Computed values

With SCAN, we obtain for a neutral iridium vacancy (V(Ir)) in IrNb3 (space group Pm-3n) (niobium-rich, 32 atoms/cell) (remark: doubtful: it includes the strain energy of another functional's geometry) a formation energy of 3.64 eV. Calculations on PbBaN2C2S2Cl2 (space group Pm) with LAK (remark: doubtful: it includes the strain energy of another functional's geometry) yield an energy of mixing from BaNCSCl and PbNCSCl in the P21/m structure of 8.142 meV/atom. Calculations on a GeSiO4(100) slab (space group Cmmm) (d_slab = 6.1 Å) with PBE yield a mean distance to the nearest neighbour of 1.755 Å, a distance between the film's outermost nuclei of 5.848 Å and a shortest distance between two atoms of 1.672 Å. Calculations on YLaO2H2 (space group P4/nmm) with PW91 yield an electron effective mass of 0.84 electron masses. With optB88-vdW, we obtain for Ta2ZrPtSe8 (space group C2) a calculated band gap of 0.00 eV. With PBEsol, we obtain for Au7Pd (space group Fm-3m) a calculated band gap of 0.00 eV. Calculations on a neutral In vacancy in La3InC (space group Pm-3m) (40-atom cell, from the pure elements) with PBEsol yield a formation energy of 2.82 eV. Calculations on a neutral tellurium vacancy (V(Te)) (next to 3 Re) in Re3NbS4Te4 (space group R3m) (24-atom simulation cell, with respect to the elemental phases) with PBEsol yield a formation energy of 2.67 eV. With PBEsol, we obtain for a NbTiSi4(010) slab (space group Amm2) (d_slab = 3.6 Å) a work function of 4.51 eV. With r²SCAN, we obtain for a neutral tungsten vacancy (V(W)) in cubic Laves phase W2Zr (tungsten-rich, 24 atoms/cell) a formation energy of 4.47 eV. Calculations on rock-salt NaBr (space group Fm-3m) with GW (G0W0@PBE) yield a calculated band gap of 6.77 eV. As measured, NaBr (Fm-3m) has a band gap of 7.5 eV (NaCl structure). Calculations on SnSi3 (space group I-42d) with PET-OMAD-S (machine-learned potential) yield a volume of 18.0 Å³ per atom. Calculations on a neutral calcium vacancy (V(Ca)) (10-fold site) in tuite (Ca3P2O8) (52-atom host supercell) with PBEsol yield a mean outward shift of the defect site's first shell of neighbours of 0.098 Å and a largest shift of a host atom of 0.441 Å. With r²SCAN+SOC, we obtain for a neutral N vacancy (next to 3 Mo and 3 Ta) in WMo2TaN4 (space group P-6m2) (32-atom cell, from the pure elements) (remark: doubtful: it includes the strain energy of another functional's geometry) a formation energy of 3.28 eV. With PBEsol, we obtain for an Al2CTe(11-20) slab (space group R3m) (d_slab = 5.4 Å) an electron affinity of 4.26 eV. With PBEsol, we obtain for a neutral lithium vacancy (V(Li)) in LiAsSe2 (space group C2/m) (32-atom simulation cell, with respect to the elemental phases) a formation energy of 2.92 eV. Calculations on a TiHfO4(001) slab (space group P2/c) (d_slab = 10.1 Å) with PBE (remark: doubtful: it includes the strain energy of another functional's geometry) yield a surface energy of 1.02 J/m². With optB88-vdW, we obtain for a MoHfAs4(010) slab (space group Cm) (d_slab = 6.7 Å) a calculated band gap of 0.00 eV. With PBEsol, we obtain for neutral antisite gallium on the vanadium sublattice (Ga(V)) in VGaC2 (space group R3m) (28-atom simulation cell, with respect to the elemental phases) (remark: doubtful) a formation energy of 2.67 eV. Calculations on a Sb2Te3(100) slab (space group Immm) (d_slab = 6.5 Å) with r²SCAN yield a work function of 4.77 eV. Experimentally, Sb2Te3 (R-3m) has a work function of 4.45 eV. With optB88-vdW, we obtain for the (10-10) surface of YLiSi (space group P-62m) (12.0 Å film) a work function of 3.06 eV. Calculations on a Ni2GeSi(010) slab (space group P2_1/m) (d_slab = 6.8 Å) with PBE yield a work function of 4.68 eV. With r²SCAN, we obtain for a WTiCP(11-20) slab (space group R3m) (d_slab = 6.3 Å) a work function of 4.25 eV. With PBEsol, we obtain for a Ni2Pt(010) slab (space group P2_1/m) (d_slab = 4.0 Å) a density of states within about 0.2 eV of the Fermi level of 1.889 states/eV per atom, a spin polarisation near the Fermi level of -80.71 % and a largest spin moment on one atom of 0.910 μB. Calculations on a gallium-for-cadmium substitution (Ga(Cd)) (next to 1 S and 3 Se) in ZnCdSSe (space group P3m1) (on 1 of 8 sublattice sites) with MACE-MPA-0 (machine-learned potential) yield a substitution energy of 0.08 eV. Calculations on an antimony-for-germanium substitution (Sb(Ge)) in Si4GeSn3 (space group Cm) (on 1 of 4 sublattice sites) with rVV10 yield a density of states within about 0.4 eV of the Fermi level of 0.141 states/eV per atom. With LDA, we obtain for a Ru5NbTi4(101) slab (space group P4/m) (d_slab = 11.2 Å) a density of states within about 0.2 eV of the Fermi level of 0.679 states/eV per atom. Calculations on a molybdenum-for-hafnium substitution (Mo(Hf)) in TiZrHfN3 (space group P3m1) (on 1 of 4 sublattice sites) with PET-OMat-S (machine-learned potential) yield a substitution energy of 2.90 eV. Calculations on an iodine-for-sulfur substitution (I(S)) (site 1 of 2) in GaIn3Se2S2 (space group P3m1) (doped with 12.5% iodine) with PBEsol0 yield a calculated widest gap near the Fermi level of 0.768 eV and a calculated gap between filled and empty levels of 0.000 eV. With PBE, we obtain for a NbTaP2(010) slab (space group Cm) (d_slab = 5.0 Å) a surface energy of 2.70 J/m². Calculations on NiMnTe2 (space group P-3m1) with MS2 (remark: doubtful) yield a density of states within about 0.2 eV of the Fermi level of 0.436 states/eV per atom, a mean Fermi velocity of 3.944 10⁵ m/s, a spin polarisation near the Fermi level of 44.62 % and a largest spin moment on one atom of 3.636 μB. Calculations on a ZrSiSe(001) slab (space group P4/nmm) (d_slab = 16.7 Å) with PBEsol yield a mean distance to the nearest neighbour of 2.687 Å, a distance between the film's outermost nuclei of 14.78 Å and a shortest distance between two atoms of 2.548 Å.